Simulation summary

Task: estimate the ωB97M-V//ωB97X-D3(BJ) result for the gas-phase dissociation InBrI⁻ → InBr + I⁻ (remark: not checked against measurements).
Answer: dissociation energy D_0 1.20 eV

Task: estimate the ωB97M-V//ωB97X-D3(BJ) result for the gas-phase dissociation Hf(OiPr)2⁻ → Hf(OiPr) + OiPr⁻ (remark: not checked against measurements).
Answer: dissociation energy D_0 3.62 eV